Simulation summary

Formula; Case; Method; Remark; Computed zone-center band gap of the bare supercell before adding the molecule [eV]; Computed band gap Eg of the simulation cell (Γ point, pre-reactive complex) [eV]; Computed E_LUMO − E_HOMO at Γ for the TS cell [eV]; Computed supercell band gap at Γ in the product state [eV]
a-SiO2 (1 OH per 6 Si, Si36O75H6 supercell); reaction Si-O + H2 → Si-H + H-O of one molecule with one Si-O bond, one bond chosen as representative, 1.61 Å long, coordination 4 O at the attacked Si and 2 Si at the leaving O, angle at that O 157°; r2SCAN+rVV10; the glass is a bond-switching model; 6.28; 6.18; 5.61; 6.14